- amorphous Ga-Zn oxide (Ga:Zn = 2:1), O atom (bonded to 3 Ga at 1.83 to 1.98 Å) (the lower in coupling of 2 such), defect-free, quenched sample 2: r2SCAN with semicore states (remark: such values missed their lab check; a learned potential made the glass) C_Q (e²qQ/h) of ¹⁷O 4.40 MHz